Calculated properties

DD-r2SCAN predicts that S on N's site next to a vacancy of Al in wurtzite AlN (P63mc) (in its lowest form at each charge) (remark: not checked against measurements) has a defect relaxation volume for q = 0 of 10.8 Å3, a dE_f/dε for biaxial strain in the (001) plane, tension positive, q = 0 of -166 meV/%, a minimum ∂E_form/∂ε over orientations, uniaxial tension along [100] with lateral relaxation, charge state 0 of -84 meV/% and a maximum ∂E_form/∂ε over orientations, uniaxial tension along [100] with lateral relaxation, charge state 0 of -47 meV/%.

r2SCAN gives migration of the F interstitial in C1 N1 Ti2 (I41/amd) (kick-out geometry at rest (F replaces N, which is ejected), at the highest saddle point of 3D diffusion, nearest neighbours 3 Ti + 2 N + 2 C, N host atoms relaxed off their sites) (remark: rough, from a coarse k-mesh) an Ω_rel of 14.8 Å3.

PBEsol predicts that the Zn–vacancy complex (Zn_{Al}–V_{Al}) in θ-Al2O3 (ground-state configuration along the migration path) (remark: the pair may not be bound; a rival form or path lies close; not checked against measurements) has a charge-state -4 relaxation volume, Fermi level pinned to the valence band edge of 5.8 Å3 and an Ω_rel for q = -4 with E_F at the conduction-band minimum of -22.9 Å3.

r2SCAN gives the Be–O complex (Be_{Si}–O_{i}) in 4H-SiC (lowest-energy configuration for each charge state) (remark: not checked against measurements) a charge-state -1 relaxation volume, Fermi level pinned to the valence band edge of 8.4 Å3, an Ω_rel for q = -1 with E_F at the conduction-band minimum of 8.0 Å3, a ∂E^f/∂ε_biax, (001) plane, tensile ε > 0, q = -1, E_F = VBM of -176 meV/%, a dE_f/dε for uniaxial stress ∥ [100] (ε > 0 in tension, q = -1, E_F = E_VBM, min. over orientations) of -106 meV/% and a formation energy change per unit tensile strain under [100] uniaxial stress, highest value over orientations, q = -1, E_F at the valence band maximum of 1 meV/%.

r2SCAN predicts that C on O's site next to Ti on In's site in bixbyite In2O3 (Ia-3) (in its lowest form at each charge) (remark: not checked against measurements) has a charge-state +2 relaxation volume, Fermi level pinned to the valence band edge of 0.6 Å3 and an Ω_rel for q = +2 with E_F at the conduction-band minimum of 11.4 Å3.

r2SCAN gives migration of the S interstitial in Ni1 Si1 (Pnma) (minimum-energy state with S replacing and expelling an Ni atom, at the highest saddle for diffusion within the (100) plane, 4 Si and 3 Ni around S, displaced host Ni) (remark: rough, from a coarse k-mesh) an Ω_rel of 22.5 Å3.

HSEsol predicts that the Al–H complex (Al_{Ge}–H_{i}) in α-quartz GeO2 (P3121) (lowest-energy configuration for each charge state) (remark: not checked against measurements) has a charge-state +1 relaxation volume, Fermi level pinned to the valence band edge of 0.5 Å3 and an Ω_rel for q = +1 with E_F at the conduction-band minimum of 7.6 Å3.

r2SCAN predicts that the Mg–Si complex (Mg_{Ga}–Si_{Ga}) in zinc-blende GaAs (lowest-energy configuration for each charge state) has a defect relaxation volume for q = 0 of 3.9 Å3, a minimum dE_f/dε over defect orientations for biaxial tensile strain in the (001) plane, charge state 0 of -27 meV/%, a (dE_f/dε_∥)_max over orientations, (001) biaxial strain, tension positive, q = 0 of -17 meV/%, a minimum ∂E_form/∂ε over orientations, uniaxial tension along [110] with lateral relaxation, charge state 0 of -15 meV/% and a maximum ∂E_form/∂ε over orientations, uniaxial tension along [110] with lateral relaxation, charge state 0 of -7 meV/%.

DD-r2SCAN gives the F–Sr complex (F_{O}–Sr_{La}) in hexagonal La2O3 (P-3m1) (lowest-energy configuration for each charge state) (remark: not checked against measurements) a defect relaxation volume for q = 0 of 2.6 Å3, a dE_f/dε for biaxial strain in the (001) plane, tension positive, q = 0 of -69 meV/%, a minimum ∂E_form/∂ε over orientations, uniaxial tension along [100] with lateral relaxation, charge state 0 of -23 meV/% and a maximum ∂E_form/∂ε over orientations, uniaxial tension along [100] with lateral relaxation, charge state 0 of -9 meV/%.

HSE06 gives the P–S complex (P_{Si}–S_{O}) in alpha-quartz SiO2 (lowest-energy configuration for each charge state) (remark: not checked against measurements) a charge-state -1 relaxation volume, Fermi level pinned to the valence band edge of 34.5 Å3, an Ω_rel for q = -1 with E_F at the conduction-band minimum of 17.7 Å3, a ∂E^f/∂ε_biax, (001) plane, tensile ε > 0, q = -1, E_F = VBM of -104 meV/%, a dE_f/dε for uniaxial stress ∥ [100] (ε > 0 in tension, q = -1, E_F = E_VBM, min. over orientations) of -74 meV/% and a formation energy change per unit tensile strain under [100] uniaxial stress, highest value over orientations, q = -1, E_F at the valence band maximum of -31 meV/%.